First-principles data

r2SCAN with HSE06 band edges run on CuGa3As2Se2 in P-4m2, Mn on Cu's site (remark: further charges may be stable) finished: number of unpaired spins in charge state +1 = 5